Calculated properties

[AM05] Ca4MoW2SeO16 in P2 (remark: doubtful: it includes the strain energy of another functional's geometry): excess enthalpy over a mechanical mixture of P2/c Ca2MoWO8 and P2/c Ca2WSeO8 = -1.045 meV per atom